a shorted capacitor of polar (Pca21) Hf0.5Zr0.5O2 (111) between Rh(111) electrodes, 6 cation planes thick, ordered alloy, fcc Rh strained to fit the film, abrupt single-domain model, polarization counted from cubic fluorite, with 1 O removed for each outermost cation at its top interface, polarized away from the top interface, at the interface that the polarization points toward
functional: r2SCAN+rVV10
remark: not checked against measurements
areal density of O(film)–Rh(electrode) contacts: 6.6 per nm²
shortest O(film)–Rh(electrode) distance: 2.02 Å
interatomic distance averaged over O(film)···Rh(electrode) contacts: 2.07 Å
areal density of Zr(film)–Rh(electrode) contacts: 17.7 per nm²
shortest Zr(film)–Rh(electrode) distance: 2.84 Å
interatomic distance averaged over Zr(film)···Rh(electrode) contacts: 3.34 Å